Simulation summary

Calculations on In$_{2}$AlAs$_{3}$ (Cc) (+2% biaxial strain in the (010) plane, other dimensions held) with PBEsol yield an energy relative to the unstrained cell of 9.036 meV/atom and a mean in-plane stress, positive in tension of 2.658 GPa. With MACE-MPA-0 (machine-learned potential), we obtain for Nb2TiVO8 (Cm) (-1.5% uniaxial strain along [010]) an energy relative to the unstrained cell of 1.511 meV/atom and a uniaxial stress, positive in tension of -2.380 GPa.